First-principles data

Task: estimate the scalar-relativistic ωB97M-V result for a single gas-phase pair of neutral Ca and Ir atoms (CM-frame energies, classical scattering off the repulsive wall of the lowest electronic state found) (remark: not checked against measurements).
Answer: momentum-transfer cross section (at 100 eV) 4.10 Å², momentum-transfer cross section (at 300 eV) 2.65 Å², momentum-transfer cross section (at 1000 eV) 1.50 Å² and momentum-transfer cross section (at 3000 eV) 0.791 Å²

Task: estimate the scalar-relativistic MP2 result for a single gas-phase pair of neutral He and Pb atoms (CM-frame energies, classical scattering off the repulsive wall of the lowest electronic state found) (remark: not checked against measurements).
Answer: momentum-transfer cross section (at 100 eV) 1.97 Å², momentum-transfer cross section (at 300 eV) 1.01 Å², momentum-transfer cross section (at 1000 eV) 0.429 Å² and momentum-transfer cross section (at 3000 eV) 0.170 Å²

Q: What does scalar-relativistic MP2 give for a single gas-phase pair of neutral H and Al atoms (CM-frame energies, classical scattering off the repulsive wall of the lowest electronic state found) (remark: not checked against measurements)?
A: The momentum-transfer cross section (at 100 eV) is 0.643 Å², the momentum-transfer cross section (at 300 eV) is 0.226 Å² and the momentum-transfer cross section (at 1000 eV) is 0.0631 Å².

Q: What does scalar-relativistic MP2 give for a single gas-phase pair of neutral B and Rb atoms (CM-frame energies, classical scattering off the repulsive wall of the lowest electronic state found) (remark: not checked against measurements)?
A: The momentum-transfer cross section (at 100 eV) is 2.56 Å², the momentum-transfer cross section (at 300 eV) is 1.35 Å², the momentum-transfer cross section (at 1000 eV) is 0.582 Å² and the momentum-transfer cross section (at 3000 eV) is 0.236 Å².

Q: What does scalar-relativistic r2SCAN give for a single gas-phase pair of neutral Mn and Pd atoms (CM-frame energies, classical scattering off the repulsive wall of the lowest electronic state found) (remark: not checked against measurements)?
A: The momentum-transfer cross section (at 100 eV) is 3.85 Å², the momentum-transfer cross section (at 300 eV) is 2.44 Å², the momentum-transfer cross section (at 1000 eV) is 1.37 Å² and the momentum-transfer cross section (at 3000 eV) is 0.735 Å².

Q: What does scalar-relativistic ωB97M-V give for a system of two uncharged Tl atoms in free space (CM-frame energies, classical scattering off the repulsive wall of the lowest electronic state found) (remark: not checked against measurements)?
A: The momentum-transfer cross section (at 100 eV) is 6.33 Å², the momentum-transfer cross section (at 300 eV) is 4.23 Å², the momentum-transfer cross section (at 1000 eV) is 2.48 Å² and the momentum-transfer cross section (at 3000 eV) is 1.43 Å².

Q: What does scalar-relativistic ωB97M-V give for a single gas-phase pair of neutral Ge and Ag atoms (CM-frame energies, classical scattering off the repulsive wall of the lowest electronic state found) (remark: not checked against measurements)?
A: The momentum-transfer cross section (at 100 eV) is 4.42 Å², the momentum-transfer cross section (at 300 eV) is 2.87 Å², the momentum-transfer cross section (at 1000 eV) is 1.56 Å² and the momentum-transfer cross section (at 3000 eV) is 0.827 Å².

Q: What does scalar-relativistic LDA give for an isolated pair of neutral Co and Zr atoms (lowest electronic state found, classical scattering by the repulsive part of the potential, by centre-of-mass energy) (remark: not checked against measurements)?
A: The momentum-transfer cross section (at 100 eV) is 3.49 Å², the momentum-transfer cross section (at 300 eV) is 2.31 Å², the momentum-transfer cross section (at 1000 eV) is 1.35 Å² and the momentum-transfer cross section (at 3000 eV) is 0.708 Å².

Q: What does scalar-relativistic LDA give for a single gas-phase pair of neutral Ne and W atoms (CM-frame energies, classical scattering off the repulsive wall of the lowest electronic state found) (remark: not checked against measurements)?
A: The momentum-transfer cross section (at 100 eV) is 3.24 Å², the momentum-transfer cross section (at 300 eV) is 1.94 Å², the momentum-transfer cross section (at 1000 eV) is 1.03 Å² and the momentum-transfer cross section (at 3000 eV) is 0.513 Å².

Q: What does scalar-relativistic MP2 give for a single gas-phase pair of neutral Ne and V atoms (CM-frame energies, classical scattering off the repulsive wall of the lowest electronic state found) (remark: not checked against measurements)?
A: The momentum-transfer cross section (at 100 eV) is 2.56 Å², the momentum-transfer cross section (at 300 eV) is 1.36 Å², the momentum-transfer cross section (at 1000 eV) is 0.654 Å² and the momentum-transfer cross section (at 3000 eV) is 0.283 Å².

Task: estimate the scalar-relativistic MP2 result for a single gas-phase pair of neutral Cs and W atoms (CM-frame energies, classical scattering off the repulsive wall of the lowest electronic state found) (remark: not checked against measurements; less sure, as one determinant describes the pair poorly).
Answer: momentum-transfer cross section (at 100 eV) 5.91 Å² and momentum-transfer cross section (at 300 eV) 3.82 Å²

Q: What does scalar-relativistic ωB97M-V give for an isolated pair of neutral Ne and Fe atoms (lowest electronic state found, classical scattering by the repulsive part of the potential, by centre-of-mass energy) (remark: not checked against measurements)?
A: The momentum-transfer cross section (at 100 eV) is 2.54 Å², the momentum-transfer cross section (at 300 eV) is 1.39 Å², the momentum-transfer cross section (at 1000 eV) is 0.661 Å² and the momentum-transfer cross section (at 3000 eV) is 0.302 Å².

Task: estimate the scalar-relativistic Hartree-Fock result for a single gas-phase pair of neutral B and Os atoms (CM-frame energies, classical scattering off the repulsive wall of the lowest electronic state found) (remark: not checked against measurements).
Answer: momentum-transfer cross section (at 100 eV) 2.55 Å², momentum-transfer cross section (at 300 eV) 1.49 Å², momentum-transfer cross section (at 1000 eV) 0.723 Å² and momentum-transfer cross section (at 3000 eV) 0.331 Å²

Task: estimate the scalar-relativistic PBE0 result for a single gas-phase pair of neutral Sc and Cs atoms (CM-frame energies, classical scattering off the repulsive wall of the lowest electronic state found) (remark: not checked against measurements).
Answer: momentum-transfer cross section (at 100 eV) 5.08 Å², momentum-transfer cross section (at 300 eV) 3.00 Å², momentum-transfer cross section (at 1000 eV) 1.49 Å² and momentum-transfer cross section (at 3000 eV) 0.752 Å²

Q: What does scalar-relativistic PBE0 give for a single gas-phase pair of neutral Al and Cs atoms (CM-frame energies, classical scattering off the repulsive wall of the lowest electronic state found) (remark: not checked against measurements)?
A: The momentum-transfer cross section (at 100 eV) is 4.59 Å², the momentum-transfer cross section (at 300 eV) is 2.53 Å², the momentum-transfer cross section (at 1000 eV) is 1.25 Å² and the momentum-transfer cross section (at 3000 eV) is 0.584 Å².

Q: What does scalar-relativistic Hartree-Fock give for a single gas-phase pair of neutral Ti and Ag atoms (CM-frame energies, classical scattering off the repulsive wall of the lowest electronic state found) (remark: not checked against measurements)?
A: The momentum-transfer cross section (at 100 eV) is 4.12 Å², the momentum-transfer cross section (at 300 eV) is 2.51 Å², the momentum-transfer cross section (at 1000 eV) is 1.38 Å² and the momentum-transfer cross section (at 3000 eV) is 0.711 Å².